| Compound | Space group | System | Functional | Density of states within about 0.2 eV of the Fermi level [states/eV per atom] | Spin polarisation near the Fermi level [%] | Largest spin moment on one atom [μB] |
|---|---|---|---|---|---|---|
| orthorhombic CuNiO4(110) | Imma | 7.9 Å film | PBE | 0.534 | -3.47 | 0.263 |